DFT results

## theta-Al2O3 (C2/m), Si on Al's site next to a vacancy of O, charge 0, spin 1/2, on the Al site with 4 O at a mean 1.77 Å and the O site with 3 Al at a mean 1.79 Å, about C1 symmetry, nucleus: O with 4 Al at 1.79 to 2.01 Å, 2.01 Å from the atom with the most spin
DD-PBE0 on HSE06 geometries results
¹⁷O isotropic hyperfine coupling constant: -51.5 MHz
anisotropic ¹⁷O hyperfine coupling constant b (A∥ = a + 2b): -5.40 MHz
¹⁷O quadrupole coupling constant: -1.22 MHz
spin density integrated over the atom's Voronoi cell: 0.049 electrons

## monoclinic HfO2 (No. 14), silicon–sulfur complex (Si_Hf–S_O), charge -1, spin 1/2, on the O site with 4 Hf at a mean 2.20 Å, about C1 symmetry, nucleus: O with 1 Si at 1.66 Å and 2 Hf at 2.10 to 2.19 Å, 1.66 Å from the atom with the most spin
DD-PBE0 on HSE06 geometries results
remark: this charge is never the stable one
¹⁷O isotropic hyperfine coupling constant: -49.9 MHz
anisotropic ¹⁷O hyperfine coupling constant b (A∥ = a + 2b): -4.44 MHz
¹⁷O quadrupole coupling constant: -3.19 MHz
spin density integrated over the atom's Voronoi cell: 0.034 electrons

## monoclinic ZrO2, niobium–lanthanum complex (Nb_Zr–La_Zr), charge +1, spin 1/2, about C1 symmetry, nucleus: O with 1 O at 2.10 Å and 4 Zr at 2.21 to 2.51 Å, with the most spin
hybrid DFT (HSE06) results
remark: a lower, rearranged state exists
¹⁷O isotropic hyperfine coupling constant: -73.3 MHz
anisotropic ¹⁷O hyperfine coupling constant b (A∥ = a + 2b): -77.9 MHz
¹⁷O quadrupole coupling constant: -7.47 MHz
asymmetry of the EFG tensor: 0.02
spin density integrated over the atom's Voronoi cell: 0.482 electrons
s contribution to the site's PAW-sphere spin magnetisation: 0.012 electrons